Calculated properties

Within scalar-relativistic CCSD(T), an isolated pair of neutral Cl and Lu atoms (lowest electronic state found, spin-unrestricted) (remark: less sure, as one determinant describes the pair poorly; unlike r2SCAN's) is found to have an excess of α over β electrons at an interatomic distance of 1 Å of 2.